Within r²SCAN ΔSCF, the metal atom (of those within 4 Å) whose 1s level changes most at an O vacancy (charge +2) in amorphous In-Zn oxide (In:Zn = 5:1) (remark: not checked against measurements; a learned potential made the glass; without the cell's charged background, about 0.2 eV higher per unit of positive charge; some sites aren't minima in HSE06; some sites include a lasting rearrangement of the glass) is found to have an In 3d BE shift vs. the defect-free film's In mean (average of 28 In sites) of 0.31 eV, an In 3d CLS (min. of 28 In sites, site BE minus average In BE in the defect-free film) of -0.13 eV, an In 3d core-level shift (CLS) from the mean In 3d BE of the defect-free film, maximum across the 28 sites that are In of 0.75 eV, a site-averaged In 3d CLS in 4-fold oxygen coordination (6 sites, site BE minus mean In BE in the defect-free film) of 0.57 eV, a site-averaged In 3d CLS in 5-fold oxygen coordination (18 sites, site BE minus mean In BE in the defect-free film) of 0.27 eV and a site-averaged In 3d CLS in 6-fold oxygen coordination (4 sites, site BE minus mean In BE in the defect-free film) of 0.11 eV.
An In atom (with a share of the trapped electrons; neighbours O at 2.16, 2.21 and 2.33 Å; H at 1.91 Å; nearest metal Ga at 2.55 Å; 1.74 Å from the defect) at an O vacancy holding one H (charge -1; as H on metal; the missing O was bonded to 2 In, 1 Ga and 1 Zn; nearest metals In at 1.7 Å, Zn at 2.2 Å, Ga at 2.3 Å, In at 3.1 Å and Ga at 3.4 Å) in amorphous In-Ga-Zn oxide (In:Ga:Zn = 2:3:1) was studied in LAK ΔSCF on r²SCAN geometries (remark: not checked against measurements; a learned potential made the glass; it may ionize in a larger cell; metals trap two of the electrons, and in HSE06 such forms are almost never as stable as charge +1; without the cell's charged background, about 0.2 eV higher per unit of positive charge), where its In 3d core-level shift (CLS) from the mean In binding energy in the pristine film equals -0.47 eV.
An In atom (neighbours O at 2.08, 2.10, 2.16 and 2.20 Å; H at 1.88 Å; nearest metal In at 3.23 Å; 1.88 Å from the defect) at an O vacancy holding one H (charge +1; as H on metal; the missing O was bonded to 3 In; nearest metals In at 2.1 Å, In at 2.2 Å, In at 2.3 Å, In at 3.1 Å and In at 3.2 Å) in In2O3 with an amorphous structure was studied in HSE06 ΔSCF on r²SCAN geometries (remark: not checked against measurements; a learned potential made the glass; without the cell's charged background, about 0.2 eV higher per unit of positive charge), where its In 3d core-level shift (CLS) from the mean In binding energy in the pristine film equals 0.08 eV.
An In atom (with a share of the trapped electrons; neighbours O at 2.12, 2.16, 2.29 and 2.34 Å; nearest metal In at 3.02 Å; 2.07 Å from the defect) at an O vacancy holding one H (charge -1; as H on metal; the missing O was bonded to 2 In and 1 Ga; nearest metals In at 2.0 Å, In at 2.1 Å, Ga at 2.1 Å, Zn at 2.7 Å and Zn at 3.2 Å) in amorphous 2:1:1 indium-gallium-zinc oxide was studied in LAK ΔSCF on r²SCAN geometries (remark: not checked against measurements; a learned potential made the glass; it may ionize in a larger cell; metals trap two of the electrons, and in HSE06 such forms are almost never as stable as charge +1; without the cell's charged background, about 0.2 eV higher per unit of positive charge), where its In 3d core-level shift (CLS) from the mean In binding energy in the pristine film equals -0.83 eV.
An In atom (neighbours O at 2.05, 2.10, 2.14 and 2.35 Å; H at 1.80 Å; nearest metal Ga at 3.15 Å; 1.8 Å from the defect) at interstitial H (charge -1; as H on metal; nearest metals In at 1.8 Å, In at 2.0 Å, Ga at 3.1 Å, Ga at 3.5 Å and Ga at 3.7 Å) in non-crystalline In-Ga oxide of metal composition In:Ga = 1:1 was studied in r²SCAN ΔSCF (remark: not checked against measurements; a learned potential made the glass; usually not the lowest form at this charge; without the cell's charged background, about 0.2 eV higher per unit of positive charge), where its In 3d core-level shift (CLS) from the mean In binding energy in the pristine film equals 0.01 eV.
Within HSE06 ΔSCF on r²SCAN geometries, an In atom (neighbours O at 2.07, 2.15, 2.19, 2.29 and 2.32 Å; H at 1.86 Å; nearest metal In at 3.13 Å; 1.86 Å from the defect) at an O vacancy with one H 3.2 Å away (charge -1; as H on metal; the missing O was bonded to 4 In; the metals nearest to the vacant site are In at 1.8 Å, In at 1.8 Å, In at 2.4 Å, In at 3.8 Å and In at 3.8 Å) in non-crystalline In-Ga oxide of metal composition In:Ga = 3:1 (remark: not checked against measurements; a learned potential made the glass; metals trap two of the electrons, and in HSE06 such forms are almost never as stable as charge +1; without the cell's charged background, about 0.2 eV higher per unit of positive charge) is found to have an In 3d core-level shift (CLS) from the mean In binding energy in the pristine film of -0.47 eV.